Calculated properties

| compound | system | theory | remark | result |
|---|---|---|---|---|
| amorphous In-Ga-Zn oxide (In:Ga:Zn = 5:1:6) | Ga atom (bonded to 5 O; 3.97 Å from the defect) at an O vacancy holding one H (charge +1; as H on metal; the missing O was bonded to 1 In and 3 Zn; nearest metals Zn at 1.8 Å, In at 2.1 Å, Zn at 2.4 Å, Zn at 2.4 Å and In at 3.6 Å) | r2SCAN meta-GGA | not checked against measurements; a learned potential made the glass; without the cell's charged background, about 0.2 eV higher per unit of positive charge; with the core hole its sign may differ | initial-state Ga 1s binding-energy shift (relative to its element's mean in the defect-free film) 0.06 eV; initial-state Ga 1s binding-energy shift (relative to the same atom without the defect) 0.02 eV |
| one added water molecule (whole or as two hydroxyls) in amorphous Ga-Zn oxide (Ga:Zn = 1:1) | at a site beside a void where it rests at charge 0 as two hydroxyls, with O bonded to Zn at 2.10 Å, Zn at 2.16 Å, Ga at 2.16 Å, and O bonded to Ga at 1.88 Å, Zn at 2.17 Å, Zn at 2.44 Å | r2SCAN meta-GGA | a learned potential made the glass; not checked against measurements, and a related check on crystals missed; one site in one model | energy as two hydroxyls less that as the whole molecule -0.44 eV |
| wurtzite-structure GaN with 16.7% of its cation sites occupied by Gd | (0001) film at -2% biaxial strain, one quasi-random Ga40Gd8N48 cell | r2SCAN+rVV10 | - | density 6.780 g/cm³; effective polar phonon frequency (perpendicular to c) 525 cm-1; effective polar phonon frequency (along c) 487 cm-1 |
| t-phase HfO2 (space group P42/nmc) with 3.12 cation% Y and 3.12 cation% Nb | stress-free, one quasi-random Hf30YNbO64 cell | HSE06 hybrid DFT | the same calculation in r2SCAN+rVV10 missed its lab check; functionals disagree widely | mean static permittivity (at fixed strain) 74.2; lowest principal static permittivity (at fixed strain) 18.1; middle principal static permittivity (at fixed strain) 91.4; highest principal static permittivity (at fixed strain) 113.1 |